ordered NiBr0.5Cl1.5 (No. 2) (P-1 ordering, 43% unlike pairs) was studied in SevenNet-0 (machine-learned potential) (remark: doubtful: it includes the strain energy of another functional's geometry), where its relative energy vs. the P1 ordering with 50% heteroatomic pairs equals -2.468 meV per atom.